ordered Sc$_{0.8}$In$_{0.2}$N (100) (space group C2/m) (18.4 Å thin film) was studied in DFT-PBEsol, where its WF equals 3.42 eV.
Within DFT-PBE, a (0001)-oriented film of titanium (approx. thickness 14 Å, Co instead of the outermost Ti) is found to have a WF of 4.11 eV.
Within PBE+D3(BJ), ordered Ba$_{0.5}$Ca$_{0.5}$Si$_2$ (110) (space group C222$_1$) (19.5 Å thin film) is found to have a WF of 2.68 eV.
A (100)-oriented film of Ti$_2$Hf (slab thickness ca. 7 Å, Miller indices {111} in the underlying cubic lattice, Nb substitution at the outermost Ti positions) was studied in DFT (r2SCAN), where its WF equals 4.60 eV.
Within DFT-PBEsol, hafnium nitride (10$\bar{1}$0) (space group P6$_3$/mmc) (8.1 Å thin film) is found to have a WF of 3.82 eV. In experiments on HfN (Fm-3m), the work function is 3.7 eV.
A neutral tin monovacancy (site 4 of 4) in a sheet of ordered SnS$_{0.25}$Se$_{1.75}$ (36-site supercell) was studied in DFT-PBE (remark: doubtful), where its WF equals 5.99 eV.
The (10-10) surface of ZrMo2N3 (space group P6322) (4.3 Å film) was studied in DFT (LDA), where its WF equals 3.52 eV.
Within DFT-PBE, TiGeSi (110) (space group F222) (8.5 Å thin film) is found to have a WF of 3.98 eV.
Within DFT-PBEsol, the (11-20) surface of Sn2GePb (space group P3m1) (9.0 Å film) is found to have a WF of 4.00 eV.
Within DFT-PBE, Al$_4$Li$_9$ (100) (space group P$\bar{1}$) (8.7 Å thin film) is found to have a WF of 3.53 eV.
MoNb$_2$Si$_6$ (001) (space group C222) (19.6 Å thin film) was studied in DFT-PBEsol, where its WF equals 3.96 eV.
Within DFT (LDA), Al$_2$W (100) (space group Cmmm) (3.7 Å thin film) is found to have a WF of 4.62 eV.